When Sb at the Te position (Sb_Te) in rhombohedral Bi2Te3 (Wyckoff position 6c, coordinated by 3 Bi and 2 Te at 3.36 Å on average) is calculated with r2SCAN+rVV10, the Bader charge of the Sb atom (defect charge +1) is 0.05 e and the Bader charge of the Sb atom (defect charge -1) is -0.16 e.

We ran r2SCAN+rVV10 on Sb at the Bi position (Sb_Bi) in rhombohedral Bi2Se3 (R-3m) and found that its Bader charge of the Sb atom (defect charge 0) is 1.00 e.